Calculated properties

| Compound | Space group | System | Functional | Remark | Surface formation energy [J m⁻²] |
|---|---|---|---|---|---|
| Ag₂SiTe₃ | Cc, monoclinic | (010) face, 6.6 Å film | MS0 | doubtful: it includes the strain energy of another functional's geometry | 0.28 |